MgCd3HgS5 [R3m]; r2SCAN meta-GGA; lowest optical-branch frequency at the BZ center (negative for an imaginary mode): 22.37 cm-1; average lattice thermal conductivity at room temperature: 2.880 W/(m·K); κL (⊥ c, 300 K): 3.836 W/(m·K); isotopically pure lattice thermal conductivity κ_pure at room temperature, averaged over x, y and z: 2.958 W/(m·K)
GeSi7 [P-4m2], +3% biaxial strain in the (001) plane; DFT (PBEsol); lowest optical-branch frequency at the BZ center (negative for an imaginary mode): 100.2 cm-1; average lattice thermal conductivity at room temperature: 51.66 W/(m·K); κL (⊥ c, 300 K): 59.91 W/(m·K); phonon thermal conductivity along the c-axis at room temperature: 35.16 W/(m·K); isotopically pure lattice thermal conductivity κ_pure at room temperature, averaged over x, y and z: 56.22 W/(m·K)